[r²SCAN] monoclinic Ca3PuN4 (space group C2/m): electron effective mass along the b axis = 1.1 m0, electron mass parallel to the c-axis = 6.9 m0
[r²SCAN] tetragonal Mn6Ga2N (space group P4/mmm): K_0 = 87 GPa
[r²SCAN] TiFeIr6 (space group P4/mmm): mean atomic volume = 14.1 Å³/atom
[HSE] orthorhombic RaMg2Se3 (space group Immm): calculated band gap E_g = 2.65 eV
[r²SCAN] α-strontium metatantalate: electron density-of-states effective mass = 1.5 m0, N_c at 300 K = 4.6e+19 per cm³, ΔE to next CB = 0.13 eV, valence-band hole effective mass = 7.9 m0, hole DOS effective mass = 9.0 m0, N_V (300 K) = 6.8e+20 per cm³
[r²SCAN] rhombohedral Ag3PS3 (space group R3c): electron effective mass = 0.52 m0
[r²SCAN] hexagonal Sc8Se (space group P-62m): C11 = 107 GPa, C12 = 41.3 GPa, C13 = 34.5 GPa, C33 = 119 GPa, C44 = 52.5 GPa
[HSE] rhombohedral K3Mn2O8 (space group R-3m): magnitude of the largest Mn magnetic moment within atomic spheres = 0.51 Bohr magnetons
[r²SCAN] orthorhombic La3Rh4Sn4 (space group Immm): mean atoms-in-molecules (AIM) charge on La = 1.47 e, mean atoms-in-molecules (AIM) charge on Rh = -1.18 e, mean atoms-in-molecules (AIM) charge on Sn = 0.08 e
[r²SCAN] orthorhombic Ni2PtSi (space group Fmmm): formation energy = -0.46 eV/atom
[r²SCAN+U] CaFe2Ti2(PO4)6 (space group R3): number of 3d electrons per iron atom in filled states = 5.6, band center ε_3d − E_VBM of occupied Fe states = -5.77 eV, number of 3d electrons per titanium atom in filled states = 1.9, band center ε_3d − E_VBM of occupied Ti states = -3.91 eV, number of 3p electrons per phosphorus atom in filled states = 1.0, band center ε_3p − E_VBM of occupied P states = -5.05 eV
[r²SCAN] rhombohedral YNiCuAl (space group R3m): abs. cross section per particle volume (small sphere in water, 400–700 nm) = 26 μm²/μm³, abs. cross section per particle volume (small sphere in water, 700–1350 nm) = 6.2 μm²/μm³